Computed values

Calculations on a hydrogen interstitial (H_i) in barium yttrium tantalate (Ba2YTaO6) (Fm-3m) (under the most favorable growth conditions for the defect) with r²SCAN with HSE06 band edges (remark: The perfect crystal gains by a distortion that a defect or a carrier set off in another calculation, so it is probably unstable at 0 K, and these numbers are for the undistorted form) yield an E_form (EF at midgap) of 0.83 eV. Calculations on a hydrogen interstitial (H_i) in BaAg2PdF6 (C2/m) (under the most favorable growth conditions for the defect) with r²SCAN with HSE06 band edges yield an E_form (EF at midgap) of 0.97 eV. With r²SCAN with HSE06 band edges, we obtain for a missing hydrogen atom (VH) in beta-strontium imide (under the most favorable growth conditions for the defect) an E_form (EF at midgap) of 0.82 eV. With r²SCAN with HSE06 band edges, we obtain for a germanium dopant on a boron site (GeB) in K4B10O15(OH)4 (C2/c) (Wyckoff position 8f (0.04, 0.34, 0.83), at the chemical potential limit most favorable to the defect) an E_form (EF at midgap) of 1.71 eV.